Computed values

Formula  Space group  observed  Method  Result
orthorhombic PbRa3Se4  Cmmm  -  r²SCAN+rVV10 shifted to the HSE06 gap  refractive index for 589 nm light polarised parallel to the a-axis 2.65; refractive index along the b axis at 589 nm 2.67; refractive index n in the crystallographic c direction at λ = 589 nm 2.72
vaterite CaCO3  C2/c  CaCO3 (hexagonal): refractive index = 1.6584 (single crystal, at 589 nm, in the basal plane, 298 K)  r²SCAN shifted to the HSE06 gap  refractive index n at 4° from [100] (λ = 589 nm) 1.59; refractive index along the b axis at 589 nm 1.59; refractive index at 589 nm nearly normal to the ab plane 1.69
tetragonal MnCsAs  P4/nmm  -  r²SCAN+rVV10 shifted to the HSE06 gap  ordinary refractive index at 589 nm 3.40; refractive index n in the crystallographic c direction at λ = 589 nm 3.03
orthorhombic MgAgRb2Cl5  Cmc2_1  -  r²SCAN+rVV10 shifted to the HSE06 gap  refractive index for 589 nm light polarised parallel to the a-axis 1.71; refractive index along the b axis at 589 nm 1.70; refractive index n in the crystallographic c direction at λ = 589 nm 1.71
trigonal UInLiCl6  P-31c  -  r²SCAN+U shifted to the HSE06 gap  ordinary refractive index at 589 nm 1.85; refractive index n in the crystallographic c direction at λ = 589 nm 1.86
BaAlPbH  P3m1  -  r²SCAN shifted to the HSE06 gap + spin-orbit coupling  ordinary refractive index at 589 nm 4.55; refractive index n in the crystallographic c direction at λ = 589 nm 4.05
triclinic Mn5Li4O10  P-1  -  r²SCAN+U shifted to the HSE06 gap  refractive index for 589 nm light polarised at an angle of 40° to the b-axis 2.01; refractive index n at 56° from [100] (λ = 589 nm) 2.22; refractive index (589 nm, 38° from c) 2.43
Ga4SnSe7  Pc  -  r²SCAN+rVV10 shifted to the HSE06 gap  refractive index along the b axis at 589 nm 2.82; refractive index for 589 nm light polarised parallel to the a-axis 2.83; RI (λ = 589 nm, ⊥ ab plane) 2.92
tetragonal CdTlRbF4  I4mm  -  r²SCAN shifted to the HSE06 gap  ordinary refractive index at 589 nm 1.67; refractive index n in the crystallographic c direction at λ = 589 nm 1.68
rhombohedral Zn3Na2Cl8  R-3m  -  r²SCAN shifted to the HSE06 gap  ordinary refractive index at 589 nm 1.78; refractive index n in the crystallographic c direction at λ = 589 nm 1.76
BiAlO3  I4/mcm  -  r²SCAN shifted to the HSE06 gap + spin-orbit coupling  ordinary refractive index at 589 nm 2.91; refractive index n in the crystallographic c direction at λ = 589 nm 2.82
hexagonal NaCs2C6N9  P6_3/m  -  r²SCAN shifted to the HSE06 gap  ordinary refractive index at 589 nm 1.53; refractive index n in the crystallographic c direction at λ = 589 nm 2.04
Te  P63mc  Te (P3121): refractive index = 4.8 (in the basal plane, below the absorption edge); Te (trigonal, P3121): refractive index = 6.25 (single crystal, along c, approximate, over 4 to 8 um)  r²SCAN+rVV10 shifted to the HSE06 gap  ordinary refractive index at 589 nm 3.89; refractive index n in the crystallographic c direction at λ = 589 nm 4.86
orthorhombic TiCuBaSe3  Cmcm  -  r²SCAN shifted to the HSE06 gap  refractive index for 589 nm light polarised parallel to the a-axis 3.64; refractive index along the b axis at 589 nm 2.81; refractive index n in the crystallographic c direction at λ = 589 nm 3.34
tetragonal TaRhGaO6  P4_2nm  -  r²SCAN shifted to the HSE06 gap  ordinary refractive index at 589 nm 3.41; refractive index n in the crystallographic c direction at λ = 589 nm 3.98
orthorhombic Sm2O5C  Cmcm  -  r²SCAN shifted to the HSE06 gap  refractive index for 589 nm light polarised parallel to the a-axis 1.82; refractive index along the b axis at 589 nm 1.91; refractive index n in the crystallographic c direction at λ = 589 nm 1.90